{"compound": "orthorhombic W2Ru4IrPt intermetallic", "space_group": "Amm2", "method": "RPA@r2SCAN", "energy of mixing from WRu2Ir and WRu2Pt in the Cmcm structure [meV/atom]": -9.606}